Calculated properties

| crystal | space group | functional | E_form [eV/atom] |
|---|---|---|---|
| Sc₃AsTe₂ | C2/m, no. 12 | r2SCAN+rVV10 | -1.45 |